crystal	space group	system	functional	remark	result
monoclinic Mg7ZnS6SeTe	Cm	-	SevenNet-l3i5+D3(BJ) (machine-learned potential)	-	volume 23 Å³ per atom
tetragonal Zr2Si	I4/mcm	As_{Si}, 1/8 substitution	PBE	doubtful: it includes the strain energy of another functional's geometry	substitution energy -0.6 eV